DFT results

[DFT (r2SCAN)] B2 Co2 Th1 (I4/mmm): bulk modulus = 180 GPa
[DFT (r2SCAN)] Cs1 F5 Ti1 (C2/m): bulk modulus = 24 GPa